Simulation summary

With hybrid DFT (HSE06), we obtain for As4 Ga3 In5 P4 (Cm) (+1.5% biaxial strain in the (010) plane, other dimensions held) a computed E_g^dir of 0.792 eV, an E(ε) − E(0) of 7.144 meV/atom and a mean biaxial stress (tension positive) of 2.312 GPa. With PET-MAD-S 1.6+D3(BJ) (machine-learned potential), we obtain for AsCl3 (R-3) a lowest zone-centre optic mode frequency (negative when imaginary) of 32.54 cm-1. With PET-OMat-S (machine-learned potential), we obtain for D019 Ti3In (+1% biaxial strain in the (0001) plane, other dimensions held) an E(ε) − E(0) of 2.682 meV/atom and a mean biaxial stress (tension positive) of 2.300 GPa. With MACE-MPA-0 (machine-learned potential), we obtain for Cr1 Pt7 (I4/mmm) a lowest zone-centre optic mode frequency (negative when imaginary) of 75.73 cm-1. Calculations on Mo3 S8 V1 (P-6m2) (at 1.5 GPa) with HSE06+D3(BJ) yield a maximum spin magnetic moment on a single atom of 1.094 μ_B. Calculations on Ag2 Pd3 Sn1 (Cmmm) with OFR2 yield a density of electronic states g(E) within roughly 0.2 eV on either side of the Fermi level of 0.278 states/eV per atom. With DFT (PBEsol), we obtain for Sc5Co4Pd (P4/mmm) (-3% biaxial strain in the (001) plane) a volume per atom of 14.6 Å³ per atom. Calculations on La2 Mg2 N1 Sb2 (I4/mmm) with hybrid DFT (HSE06) yield a volume per atom of 23.9 Å³ per atom. Calculations on Al2 C2 Hf1 (P3m1) with DFT (r2SCAN) (remark: doubtful: it includes the strain energy of another functional's geometry) yield an E_f of -0.28 eV/atom. Calculations on TiTaFeIr (F-43m) with DFT (r2SCAN) yield a density of 13.29 g cm⁻³, an average nearest-neighbor distance of 2.684 angstrom, a unit-cell parameter a of 6.199 angstrom and a mean bond length between the Ir site and its 8 nearest neighbours of 2.684 angstrom. Calculations on Au1 Se1 Tl1 (Cmcm) with HSEsol yield a computed E_g^dir of 1.008 eV. Calculations on In2AlSb2As (P3m1) with BEEF-vdW yield an E_f of -0.15 eV/atom. With SevenNet-0 (machine-learned potential), we obtain for Al1 Mo1 Ni1 Ta1 (F-43m) (+1.5% uniaxial strain along [001], other dimensions held) an E(ε) − E(0) of 2.256 meV/atom and a uniaxial stress (tension positive) of 3.182 GPa. Calculations on Ir2 V1 (Cmcm) with SevenNet-0 (machine-learned potential) yield an E_f of -0.48 eV/atom. With rVV10, we obtain for C10 Mn2 O10 (C2/c) a computed bandgap energy of 2.65 eV. With DFT (PBEsol), we obtain for CrSn2O6 (P42/mnm) (-2.4% uniaxial strain along [110]) a volume per atom of 11.1 Å³ per atom. With DD-r²SCANH, we obtain for Al2 In1 N4 Sc1 (Cmmm) a computed bandgap energy of 3.57 eV. With PBEsol+D3(BJ), we obtain for CaMg2Au2 (I4/mmm) a density of electronic states g(E) within roughly 0.2 eV on either side of the Fermi level of 0.443 states/eV per atom. With PET-OMAD-S (machine-learned potential), we obtain for Cd1 Cu2 Ga2 S6 Zn1 (P1) (-2.4% biaxial strain in the (001) plane) a volume per atom of 18.8 Å³ per atom. Calculations on Al1 Mn1 Nb1 Pt1 (F-43m) with DFT (PBEsol) yield a lowest zone-centre optic mode frequency (negative when imaginary) of 149.2 cm-1. With HSE12s, we obtain for Ge1 Se1 Sn2 Te2 (P3m1) (-1% biaxial strain in the (0001) plane) a computed E_g^dir of 0.573 eV. With DFT (r2SCAN), we obtain for Mg1 Mn4 Se2 Te3 (I-4m2) an electron effective mass m* of 3.11 m_e. With DFT (r2SCAN), we obtain for Al3 Hf3 Pd1 Rh2 (P-62m) (-2% biaxial strain in the (0001) plane) a volume per atom of 16.7 Å³ per atom. With HSE06+BSE, we obtain for O8 Sc1 Se2 Tl1 (P-3m1) a 50th-percentile optical transition energy of 7.286 eV.